Simulation summary

1. TaWS3Se [P3m1], As substituting for Se, 1 in 4: rev-vdW-DF2 (remark: doubtful) density of states within about 0.4 eV of the Fermi level 0.494 states/eV per atom
2. hexagonal Ni5Gd [P6/mmm]: rSCAN density of states within about 0.4 eV of the Fermi level 0.896 states/eV per atom, spin polarisation near the Fermi level -43.03 %, largest spin moment on one atom 6.738 μB
3. hexagonal MoNbSe4 [P-6m2]: GFN1-xTB (tight binding) (remark: doubtful: it relaxed to a cell whose proportions differ from the given one's by over 8%) density of states within about 0.4 eV of the Fermi level 0.551 states/eV per atom
4. delafossite CoPdO2 [R-3m], Al_{Co}, 1 out of 7: PBE density of states within about 0.4 eV of the Fermi level 0.309 states/eV per atom
5. cubic V3Si: PBEsol density of states within about 0.4 eV of the Fermi level 1.249 states/eV per atom
6. PbCdSnTe3 [P3m1]: r2SCAN density of states within about 0.4 eV of the Fermi level 0.107 states/eV per atom
7. monoclinic W2As3 [C2/m], Si_{As} (site 2 of 3), dopant: Si, 16.7%: PBE density of states within about 0.4 eV of the Fermi level 0.420 states/eV per atom
8. tetragonal Zn4Ni3Cu [I4/mmm], Ag_{Ni} (next to 4 Ni and 8 Zn), 16.7% Ag doping, +1.6% biaxial strain in the (001) plane: WC density of states within about 0.4 eV of the Fermi level 0.410 states/eV per atom
9. pyrolusite (MnO2), Sn_{Mn}, 1 out of 8: PBEsol density of states within about 0.4 eV of the Fermi level 0.201 states/eV per atom, spin polarisation near the Fermi level 7.10 %, net spin moment of the cell 2.885 μB, largest spin moment on one atom 2.228 μB
10. cubic GaInAu [F-43m]: PBE (remark: doubtful) density of states within about 0.4 eV of the Fermi level 0.298 states/eV per atom
11. orthorhombic Y2LaSe3 [Immm]: r2SCAN+rVV10 density of states within about 0.4 eV of the Fermi level 0.500 states/eV per atom
12. triclinic GaSiGe2 [P1], neutral Ge_{i}, 32-site supercell: optB86b-vdW density of states within about 0.4 eV of the Fermi level 0.365 states/eV per atom